Computed values

Al3Si2 (R-3m, no. 166)
functional: DFT-r2SCAN
total magnetic moment per atom: 0.00 μB per atom